Computed values

rev-vdW-DF2 predicts that the Ru(10-11) slab with a single Pd-for-Ru substitution at 2.3 Å depth has a h_Pd above the clean-surface top atomic plane of -2.31 angstrom, a Δr(Pd) relative to the lattice site of 0.04 angstrom, a shortest Pd–Ru distance of 2.60 angstrom, a Pd Bader charge of -0.22 e and a maximum host-atom displacement of 0.04 angstrom. rev-vdW-DF2 predicts that Pd in place of one Si atom 1.5 Å below the Si-terminated IrSi(011) surface (axes b < a < c) (remark: a whole plane shifted sideways, so it may depend on the slab's size) has a h_Pd above the clean-surface top atomic plane of -1.61 angstrom, a Δr(Pd) relative to the lattice site of 0.36 angstrom, a shortest Pd–Si distance of 2.48 angstrom, a shortest Pd–Ir distance of 2.60 angstrom, a Pd Bader charge of -0.16 e and a maximum host-atom displacement of 0.51 angstrom. rev-vdW-DF2 gives substitutional Pd at a lattice site 2.2 Å below the stepped Rh(211) surface a h_Pd above the clean-surface top atomic plane of -2.26 angstrom, a Δr(Pd) relative to the lattice site of 0.03 angstrom, a shortest Pd–Rh distance of 2.65 angstrom, a Pd Bader charge of -0.06 e and a maximum host-atom displacement of 0.02 angstrom. rev-vdW-DF2 predicts that Pd substituting for one Ni atom at a depth of 0.1 Å in Ni/Si-terminated NiSi(010) (axes b < a < c) has a h_Pd above the clean-surface top atomic plane of 0.14 angstrom, a Δr(Pd) relative to the lattice site of 0.23 angstrom, a shortest Pd–Si distance of 2.38 angstrom, a shortest Pd–Ni distance of 2.72 angstrom, a Pd Bader charge of -0.60 e and a maximum host-atom displacement of 0.22 angstrom. rev-vdW-DF2 gives Pd in place of one Ni atom 0.7 Å below the Si-terminated NiSi2(111) surface a h_Pd above the clean-surface top atomic plane of -0.53 angstrom, a Δr(Pd) relative to the lattice site of 0.19 angstrom, a shortest Pd–Si distance of 2.43 angstrom, a Pd Bader charge of -1.15 e and a maximum host-atom displacement of 0.16 angstrom.